According to DFT-HSE06, AlBN2 (R3m, no. 160) (+1% (0001) biaxial strain) has a calculated minimum direct energy gap of 5.345 eV.
At the HSE06+D3 level, Se5S3 (P1, no. 1) (external pressure of 8 GPa) shows a calculated minimum direct energy gap of 1.779 eV.